Computed values

Compound & Space group & Functional & Result \\
\hline
tetragonal AsS4Sc4 & No. 87 & r2SCAN meta-GGA & imaginary part of the interband dielectric function at 0.5 eV 8.2; imaginary part of the interband dielectric function at 0.75 eV 2.7; imaginary part of the interband dielectric function at 1 eV 2.3; imaginary part of the interband dielectric function at 1.25 eV 3.4; imaginary part of the interband dielectric function at 1.5 eV 5.3; imaginary part of the interband dielectric function at 2 eV 4.8 \\
tetragonal PRh2SiYb & No. 107 & r2SCAN meta-GGA & imaginary part of the interband dielectric function at 3 eV 10; imaginary part of the interband dielectric function at 5 eV 6.1 \\
tetragonal Al4MgNi5 & No. 123 & r2SCAN meta-GGA & imaginary part of the interband dielectric function at 3 eV 11; imaginary part of the interband dielectric function at 5 eV 7.8 \\
orthorhombic Ca3Cu2 & No. 36 & r2SCAN+rVV10 & imaginary part of the interband dielectric function at 3 eV 3.1; imaginary part of the interband dielectric function at 5 eV 2.6 \\
tetragonal Pt4Sn3Sr2Zn & No. 115 & r2SCAN meta-GGA & imaginary part of the interband dielectric function at 3 eV 7.6; imaginary part of the interband dielectric function at 5 eV 5.5 \\
Mg5ZnAl2 & Cmcm & r2SCAN meta-GGA & imaginary part of the interband dielectric function at 3 eV 4.1; imaginary part of the interband dielectric function at 5 eV 0.98 \\
monoclinic Ca3Ge4Ni2 & No. 12 & r2SCAN meta-GGA & imaginary part of the interband dielectric function at 3 eV 11; imaginary part of the interband dielectric function at 5 eV 7.0 \\
Sc6CuAs2 & P-62m & r2SCAN meta-GGA & imaginary part of the interband dielectric function at 0.5 eV 23; imaginary part of the interband dielectric function at 0.75 eV 17; imaginary part of the interband dielectric function at 1 eV 27; imaginary part of the interband dielectric function at 1.25 eV 22; imaginary part of the interband dielectric function at 1.5 eV 22; imaginary part of the interband dielectric function at 2 eV 13 \\
hexagonal FeSb2Sc6 & No. 189 & r2SCAN meta-GGA & imaginary part of the interband dielectric function at 0.5 eV 41; imaginary part of the interband dielectric function at 0.75 eV 33; imaginary part of the interband dielectric function at 1 eV 29; imaginary part of the interband dielectric function at 1.25 eV 25; imaginary part of the interband dielectric function at 1.5 eV 20; imaginary part of the interband dielectric function at 2 eV 14 \\
rhombohedral AsIn2Se & No. 166 & r2SCAN meta-GGA & imaginary part of the interband dielectric function at 3 eV 28; imaginary part of the interband dielectric function at 5 eV 7.7 \\
rhombohedral Ga3Pd4 & No. 148 & r2SCAN meta-GGA & imaginary part of the interband dielectric function at 0.5 eV 68; imaginary part of the interband dielectric function at 0.75 eV 62; imaginary part of the interband dielectric function at 1 eV 50; imaginary part of the interband dielectric function at 1.25 eV 38; imaginary part of the interband dielectric function at 1.5 eV 29; imaginary part of the interband dielectric function at 2 eV 15 \\
Ba2Pd4Ga3Sn & P-4m2 & r2SCAN meta-GGA & imaginary part of the interband dielectric function at 3 eV 5.1; imaginary part of the interband dielectric function at 5 eV 6.1 \\
orthorhombic La2MoN3 & No. 71 & r2SCAN meta-GGA & imaginary part of the interband dielectric function at 3 eV 6.5; imaginary part of the interband dielectric function at 5 eV 7.2 \\
rhombohedral C3Nb4 & No. 160 & r2SCAN meta-GGA & imaginary part of the interband dielectric function at 3 eV 15; imaginary part of the interband dielectric function at 5 eV 13 \\
Hf4Rh5Pt & C2/m & r2SCAN meta-GGA & imaginary part of the interband dielectric function at 3 eV 17; imaginary part of the interband dielectric function at 5 eV 14 \\
monoclinic P3Pd2Zr2 & No. 12 & r2SCAN meta-GGA & imaginary part of the interband dielectric function at 0.5 eV 46; imaginary part of the interband dielectric function at 0.75 eV 37; imaginary part of the interband dielectric function at 1 eV 34; imaginary part of the interband dielectric function at 1.25 eV 27; imaginary part of the interband dielectric function at 1.5 eV 25; imaginary part of the interband dielectric function at 2 eV 19 \\
rhombohedral BaGaIn4Mg2 & No. 166 & r2SCAN meta-GGA & imaginary part of the interband dielectric function at 3 eV 11; imaginary part of the interband dielectric function at 5 eV 2.2 \\
cubic In2Ir3La5 & No. 199 & r2SCAN meta-GGA & imaginary part of the interband dielectric function at 0.5 eV 83; imaginary part of the interband dielectric function at 0.75 eV 37; imaginary part of the interband dielectric function at 1 eV 21; imaginary part of the interband dielectric function at 1.25 eV 18; imaginary part of the interband dielectric function at 1.5 eV 18; imaginary part of the interband dielectric function at 2 eV 15 \\
hexagonal IrMg3Rh2Sn3 & No. 189 & r2SCAN meta-GGA & imaginary part of the interband dielectric function at 3 eV 11; imaginary part of the interband dielectric function at 5 eV 11 \\
BaCuAg & I-4m2 & r2SCAN meta-GGA & imaginary part of the interband dielectric function at 3 eV 5.9; imaginary part of the interband dielectric function at 5 eV 2.9 \\
La3Pt8Al & R3m & r2SCAN meta-GGA & imaginary part of the interband dielectric function at 0.5 eV 72; imaginary part of the interband dielectric function at 0.75 eV 40; imaginary part of the interband dielectric function at 1 eV 24; imaginary part of the interband dielectric function at 1.25 eV 27; imaginary part of the interband dielectric function at 1.5 eV 22; imaginary part of the interband dielectric function at 2 eV 21 \\
monoclinic Ba3Pd4Zn7 & No. 12 & r2SCAN meta-GGA & imaginary part of the interband dielectric function at 0.5 eV 82; imaginary part of the interband dielectric function at 0.75 eV 51; imaginary part of the interband dielectric function at 1 eV 34; imaginary part of the interband dielectric function at 1.25 eV 26; imaginary part of the interband dielectric function at 1.5 eV 20; imaginary part of the interband dielectric function at 2 eV 13 \\
tetragonal AuCaNiSi2 & No. 119 & r2SCAN meta-GGA & imaginary part of the interband dielectric function at 3 eV 11; imaginary part of the interband dielectric function at 5 eV 7.1 \\
tetragonal Mo3Nb & No. 123 & r2SCAN meta-GGA & imaginary part of the interband dielectric function at 0.5 eV 33; imaginary part of the interband dielectric function at 0.75 eV 21; imaginary part of the interband dielectric function at 1 eV 28; imaginary part of the interband dielectric function at 1.25 eV 36; imaginary part of the interband dielectric function at 1.5 eV 34; imaginary part of the interband dielectric function at 2 eV 28 \\
tetragonal Au2CaGa2 & No. 129 & r2SCAN meta-GGA & imaginary part of the interband dielectric function at 0.5 eV 110; imaginary part of the interband dielectric function at 0.75 eV 64; imaginary part of the interband dielectric function at 1 eV 33; imaginary part of the interband dielectric function at 1.25 eV 25; imaginary part of the interband dielectric function at 1.5 eV 18; imaginary part of the interband dielectric function at 2 eV 18 \\
SrCaIrGa & R3m & r2SCAN+rVV10 & imaginary part of the interband dielectric function at 3 eV 5.7; imaginary part of the interband dielectric function at 5 eV 3.1 \\
orthorhombic In3Pt2TiY2 & No. 38 & r2SCAN meta-GGA & imaginary part of the interband dielectric function at 0.5 eV 38; imaginary part of the interband dielectric function at 0.75 eV 40; imaginary part of the interband dielectric function at 1 eV 45; imaginary part of the interband dielectric function at 1.25 eV 37; imaginary part of the interband dielectric function at 1.5 eV 32; imaginary part of the interband dielectric function at 2 eV 27 \\
SrAu11Ga & C2/m & r2SCAN meta-GGA & imaginary part of the interband dielectric function at 0.5 eV 111; imaginary part of the interband dielectric function at 0.75 eV 69; imaginary part of the interband dielectric function at 1 eV 42; imaginary part of the interband dielectric function at 1.25 eV 30; imaginary part of the interband dielectric function at 1.5 eV 21; imaginary part of the interband dielectric function at 2 eV 11 \\
tetragonal Al11La & No. 141 & r2SCAN meta-GGA & imaginary part of the interband dielectric function at 3 eV 11; imaginary part of the interband dielectric function at 5 eV 3.0 \\
tetragonal FeNi6Pd & No. 123 & r2SCAN meta-GGA & imaginary part of the interband dielectric function at 0.5 eV 72; imaginary part of the interband dielectric function at 0.75 eV 40; imaginary part of the interband dielectric function at 1 eV 42; imaginary part of the interband dielectric function at 1.25 eV 38; imaginary part of the interband dielectric function at 1.5 eV 30; imaginary part of the interband dielectric function at 2 eV 26 \\
Ba3Au4Bi2 & C2/m & r2SCAN+rVV10 & imaginary part of the interband dielectric function at 3 eV 7.3; imaginary part of the interband dielectric function at 5 eV 6.7 \\
tetragonal CRuSnY2 & No. 123 & r2SCAN meta-GGA & imaginary part of the interband dielectric function at 0.5 eV 45; imaginary part of the interband dielectric function at 0.75 eV 32; imaginary part of the interband dielectric function at 1 eV 21; imaginary part of the interband dielectric function at 1.25 eV 17; imaginary part of the interband dielectric function at 1.5 eV 16; imaginary part of the interband dielectric function at 2 eV 17 \\